crystal  system  theory  remark  E$_a$ from the start of the path [eV]  E(TS) − E(separated reactants) [eV]  overall energy barrier (largest increase from any state to a subsequent one, including desorption) [eV]
amorphous SiO$_2$ surface with 1.4 free OH/nm²  etch step (*O)3SiF + HF(g) + NH3(g) → (*O)2SiF2 + *OH + NH3(g) (HF breaking the Si-O back bond, with NH3 as the proton's relay), Si site with initial bond lengths Si-F 1.58 Å and Si-O 1.63, 1.63, 1.65 Å, breaking the 1.65 Å bond, 1.45 nm² cell  HSE06-D3(BJ)//r2SCAN+rVV10 with a CCSD(T) cluster correction  r2SCAN+rVV10 missed its lab check on barriers; a barrierless path may exist; a higher saddle may lie on the way; one patch of a glass that a learned potential made; one site of one small amorphous model; the saddle covers only a later part of the step; the surface is metastable, as it has a lower form  0.13  -1.14  0.53